Calculated properties

Lutetium substituting for yttrium (Lu(Y)) in tetragonal LaY2Pd9 (P4/mmm) (substituted fraction x = 1/4) was studied in r2SCAN, where its substitution energy E_sub equals -0.13 eV.
Within rev-vdW-DF2, monoclinic Ga4Se3S (Cm) is found to have an electron effective mass m* of 0.12 m_e.
A neutral missing lanthanum atom (v(La)) in orthorhombic La2PtPd5 (Pbam) (32-atom supercell, referenced to the pure elements) was studied in SOGGA (remark: doubtful: it includes the strain energy of another functional's geometry), where its formation enthalpy equals 6.28 eV.
Within HSE06, a neutral missing oxygen atom (v(O)) in trigonal TlSbTeO6 (P312) (27 atoms/cell) is found to have a computed maximum gap around the Fermi energy of 3.044 eV and a computed E_LUMO − E_HOMO of 3.044 eV.